DFT results

| compound | symmetry | theory | E_f [eV per atom] |
|---|---|---|---|
| Mg13TlPb5 | P4/mmm | DFT (r2SCAN) | -0.12 |
| Ir2Pt7B | P-6m2, hexagonal | DFT (r2SCAN) | -0.05 |